The (100) surface of TiTaGe<sub>2</sub>Si<sub>2</sub> in C2 (film 8.5 angstroms in thickness) was studied in PET-OMAD-S (machine-learned potential), where its surface energy γ equals 1.82 J m-2.
Within MACE-MPA-0 (machine-learned potential), the (110) surface of MgZnO2 in P4/mmm (8.5 Å film) is found to have a surface energy γ of 0.68 J m-2.
Within r2SCAN meta-GGA, the (0001) surface of alpha-quartz SiO2 in P3221 (9.1 Å film) is found to have a surface energy γ of 2.59 J m-2. Measurements on SiO2 (quartz, P3121) find a mean surface energy of 0.78 J/m² (powder).
Within PET-MAD-S 1.6 (machine-learned potential), the (110) surface of GaB<sub>2</sub>As<sub>3</sub> in Cmc2<sub>1</sub> (film 5.4 angstroms in thickness) is found to have a surface energy γ of 0.92 J m-2.
Within MACE-MPA-0 (machine-learned potential), the (110) surface of Mn<sub>2</sub>CoNi in P4/mmm (film 4.0 angstroms in thickness) is found to have a surface energy γ of 1.72 J m-2.
Within DFT (PBE), the (010) surface of ordered Sn<sub>0.5</sub>Ge<sub>0.5</sub>O<sub>2</sub> in P2<sub>1</sub>/c (film 7.0 angstroms in thickness) is found to have a surface energy γ of 0.87 J m-2.
Within DFT (PBEsol), the (100) surface of LaPt<sub>2</sub>GeSi in P4/nmm (film 4.4 angstroms in thickness) (remark: doubtful: it includes the strain energy of another functional's geometry) is found to have a surface energy γ of 1.38 J m-2.
The (100) surface of Fe<sub>2</sub>Co in Fmmm (film 5.6 angstroms in thickness) was studied in DFT-LDA (remark: doubtful: it includes the strain energy of another functional's geometry), where its surface energy γ equals 3.51 J m-2.
The (11-20) surface of YScAl2N4 in R-3m (7.8 Å film) was studied in MACE-MPA-0+D3(BJ) (machine-learned potential), where its surface energy γ equals 2.55 J m-2.
Within r2SCAN meta-GGA, the (10-10) surface of TiCrSb2 in P-3m1 (14.0 Å film) (remark: doubtful: it includes the strain energy of another functional's geometry) is found to have a surface energy γ of 1.06 J m-2.
Within PBE+D3(BJ), the (100) surface of In2NAs in Pmn21 (5.8 Å film) (remark: doubtful: it includes the strain energy of another functional's geometry) is found to have a surface energy γ of 0.73 J m-2.
The (10-10) surface of wurtzite zinc monoselenide in P6<sub>3</sub>mc (film 10.3 angstroms in thickness) was studied in PBE+D3(BJ), where its surface energy γ equals 0.56 J m-2. In the lab, ZnSe (F-43m) shows a surface energy of 0.6 J/m² ((110) face, fracture energy, fracture experiments).
The (001) surface of W<sub>2</sub>MoSi<sub>6</sub> in C222 (film 6.6 angstroms in thickness) was studied in PET-OMat-S (machine-learned potential), where its surface energy γ equals 1.81 J m-2.
The (110) surface of CoPd2Ni in Pmm2 (8.5 Å film) was studied in r2SCAN meta-GGA (remark: doubtful: it includes the strain energy of another functional's geometry), where its surface energy γ equals 1.63 J m-2.
The (100) surface of Cu2TlSe2 in I4/mmm (3.8 Å film) was studied in DFT (PBEsol), where its surface energy γ equals 0.36 J m-2.
The (11-20) surface of CdHgSTe in P3m1 (film 6.7 angstroms in thickness) was studied in DFT (PBEsol) (remark: doubtful: it includes the strain energy of another functional's geometry), where its surface energy γ equals 0.19 J m-2.
The (101) surface of RuNiSi<sub>4</sub> in P4/mmm (film 12.8 angstroms in thickness) was studied in r2SCAN meta-GGA (remark: doubtful: it includes the strain energy of another functional's geometry), where its surface energy γ equals 1.06 J m-2.
The (001) surface of magnesium ditantalate in P4<sub>2</sub>/mnm (film 13.8 angstroms in thickness) was studied in DFT (PBE) (remark: doubtful: it includes the strain energy of another functional's geometry), where its surface energy γ equals 2.01 J m-2.
The (110) surface of cubic boron monoarsenide (film 16.9 angstroms in thickness) was studied in SevenNet-l3i5 (machine-learned potential), where its surface energy γ equals 1.01 J m-2.
The (010) surface of GeSi<sub>2</sub>N<sub>4</sub> in P2<sub>1</sub>/m (film 7.5 angstroms in thickness) was studied in DFT-LDA (remark: doubtful: it includes the strain energy of another functional's geometry), where its surface energy γ equals 2.84 J m-2.
Within PBE+D3, the (001) surface of alpha-lanthanum carbide (film 6.6 angstroms in thickness) (remark: doubtful: it includes the strain energy of another functional's geometry) is found to have a surface energy γ of 0.98 J m-2.
The (010) surface of HfSnS<sub>4</sub> in Pc (film 12.6 angstroms in thickness) was studied in MACE-MPA-0 (machine-learned potential), where its surface energy γ equals 0.30 J m-2.
Within r2SCAN meta-GGA, the (100) surface of NbSiAs in P4/nmm (film 8.7 angstroms in thickness) (remark: doubtful: it includes the strain energy of another functional's geometry) is found to have a surface energy γ of 1.98 J m-2.
The (100) surface of Ti<sub>2</sub>Ni<sub>2</sub>In in P4<sub>2</sub>/mnm (film 6.8 angstroms in thickness) was studied in PET-OMAD-S (machine-learned potential), where its surface energy γ equals 1.95 J m-2.
The (11-20) surface of 2H-copper scandium oxide (film 8.0 angstroms in thickness) was studied in SevenNet-l3i5+D3(BJ) (machine-learned potential), where its surface energy γ equals 1.33 J m-2.
The (100) surface of aluminium thiophosphate in I-4 (film 5.5 angstroms in thickness) was studied in r2SCAN meta-GGA (remark: doubtful: it includes the strain energy of another functional's geometry), where its surface energy γ equals 0.02 J m-2.
The (110) surface of zinc-blende cadmium(II) telluride in F-43m (film 7.0 angstroms in thickness) was studied in revPBE (remark: doubtful: it includes the strain energy of another functional's geometry), where its surface energy γ equals 0.14 J m-2.
Within DFT (PBE), the (11-20) surface of Pb<sub>2</sub>SnS<sub>2</sub>Te in P3m1 (film 4.3 angstroms in thickness) is found to have a surface energy γ of 0.14 J m-2.
The (11-20) surface of CoPtSi<sub>4</sub> in R-3m (film 3.9 angstroms in thickness) was studied in DFT (PBEsol), where its surface energy γ equals 1.59 J m-2.
Within DFT (PBE), the (010) surface of Ta2O5 in Cmmm (19.4 Å film) (remark: doubtful: it includes the strain energy of another functional's geometry) is found to have a surface energy γ of 0.51 J m-2.
The (11-20) surface of ZrNbCN in R3m (film 8.0 angstroms in thickness) was studied in DFT (PBEsol), where its surface energy γ equals 3.07 J m-2.
Within DFT (PBEsol), the (10-11) surface of NbCo<sub>6</sub>Ge<sub>6</sub> in P6/mmm (film 3.7 angstroms in thickness) is found to have a surface energy γ of 1.75 J m-2.